Calculated properties

When TcCo2In4 (space group P4/mmm) is calculated with r2SCAN+DMFT at 600 K with a fixed double counting (remark: with mostly assumed scattering), the electronic thermal conductivity κ$_{e}$ in the paramagnetic state at 600 K from DMFT is 22.8 W/m·K. We ran r2SCAN+DMFT at 600 K with J = 0.2 eV on cubic perovskite CrSrO$_{3}$ (space group Pm$\bar{3}$m) (j: 0.2, double counting: following, bands: r2scan, kelvin: 600) (remark: with mostly assumed scattering) and found that its electronic thermal conductivity κ$_{e}$ in the paramagnetic state at 600 K from DMFT is 15.5 W/m·K. We ran r2SCAN+DMFT at 600 K with a fixed double counting on Ti$_{3}$LiO$_{6}$ (space group Cm) (double counting: fixed, bands: r2scan, kelvin: 600) (remark: with mostly assumed scattering) and found that its electronic thermal conductivity κ$_{e}$ in the paramagnetic state at 600 K from DMFT is 2.6 W/m·K. When C14 Laves phase Fe$_{2}$Ta is calculated with r2SCAN+DMFT at 600 K with a fixed double counting (remark: with mostly assumed scattering), the electronic thermal conductivity κ$_{e}$ in the paramagnetic state at 600 K from DMFT is 17.8 W/m·K. We ran r2SCAN+DMFT at 600 K with a fixed double counting on TbFeSi (space group P4/nmm) (remark: with mostly assumed scattering) and found that its electronic thermal conductivity κ$_{e}$ in the paramagnetic state at 600 K from DMFT is 16.2 W/m·K. We ran r2SCAN+DMFT at 600 K with J = 0.2 eV and a fixed double counting on full-Heusler GaCrCo$_{2}$ (j: 0.2, double counting: fixed, bands: r2scan, kelvin: 600) (remark: with mostly assumed scattering) and found that its electronic thermal conductivity κ$_{e}$ in the paramagnetic state at 600 K from DMFT is 16.6 W/m·K. When antiperovskite SnCo$_{3}$C is calculated with r2SCAN+DMFT at 600 K with a fixed double counting (remark: with mostly assumed scattering), the electronic thermal conductivity κ$_{e}$ in the paramagnetic state at 600 K from DMFT is 16.8 W/m·K. When Fe$_{3}$VSi$_{2}$ (space group C2/m) (double counting: fixed, bands: r2scan, kelvin: 600) is calculated with r2SCAN+DMFT at 600 K with a fixed double counting (remark: with mostly assumed scattering), the electronic thermal conductivity κ$_{e}$ in the paramagnetic state at 600 K from DMFT is 4.5 W/m·K. We ran r2SCAN+DMFT at 600 K with a fixed double counting on ZnCoMg (space group Imma) (remark: with mostly assumed scattering) and found that its electronic thermal conductivity κ$_{e}$ in the paramagnetic state at 600 K from DMFT is 28.4 W/m·K. When Ti$_{4}$CrN$_{5}$ (space group I4/m) (double counting: following, bands: r2scan, kelvin: 600) is calculated with r2SCAN+DMFT at 600 K (remark: with mostly assumed scattering), the electronic thermal conductivity κ$_{e}$ in the paramagnetic state at 600 K from DMFT is 21.3 W/m·K. We ran r2SCAN+DMFT at 600 K with a fixed double counting on GdCo₂Ge₂ (space group I4/mmm) (remark: with mostly assumed scattering) and found that its electronic thermal conductivity κ$_{e}$ in the paramagnetic state at 600 K from DMFT is 29.5 W/m·K. When Co$_{2}$ThGe$_{2}$ (space group I4/mmm) is calculated with r2SCAN+DMFT at 600 K with a fixed double counting (remark: with mostly assumed scattering), the electronic thermal conductivity κ$_{e}$ in the paramagnetic state at 600 K from DMFT is 27.8 W/m·K.